First-principles data

DFT-HSE06 predicts that As4Cd2PbSi in I-4, tetragonal has a calculated E_gap of 0.43 eV.